Calculated properties

Task: estimate the DFT-r2SCAN result for Hf3InC in Cmcm.
Answer: E_form -0.64 eV per atom

Task: estimate the DFT-r2SCAN result for TiTaPt2 in Cmmm.
Answer: E_form -0.83 eV per atom

Q: What does DFT-r2SCAN give for Co4 Mn1 Mo1 in F4̄3m, No. 216?
A: The E_form is 0.06 eV per atom.

Task: estimate the DFT-r2SCAN result for Ru1 Ta3 in Immm, No. 71.
Answer: E_form -0.28 eV per atom

Q: What does DFT-r2SCAN give for Mo1 Pt9 Zn2 in P4/mmm, No. 123?
A: The E_form is -0.37 eV per atom.

Q: What does r2SCAN+U give for TlFeOsO6 in P312?
A: The E_form is -1.19 eV per atom.

Q: What does DFT-r2SCAN give for La2In3Si in Pmm2?
A: The E_form is -0.62 eV per atom.

Q: What does DFT-r2SCAN give for La1 P3 Zn3 in Pnma, No. 62?
A: The E_form is -0.76 eV per atom.

Q: What does DFT-r2SCAN give for La3 O16 V4 Y1 in C222, No. 21?
A: The E_form is -3.28 eV per atom.

Q: What does DFT-r2SCAN give for Fe2CoAl in Pmmm?
A: The E_form is -0.21 eV per atom.

Task: estimate the r2SCAN+rVV10 result for I1 P1 Sr2 in R3̄m, No. 166.
Answer: E_form -1.68 eV per atom

Q: What does r2SCAN+rVV10 give for Ga1 Si1 Te1 in R3̄m, No. 166?
A: The E_form is -0.25 eV per atom.